Simulation summary

Compound; Symmetry; Functional; Remark; Highest zone-center phonon [cm⁻¹]
Cd3UO6; P21/c, #14; r²SCAN; without LO-TO splitting; 701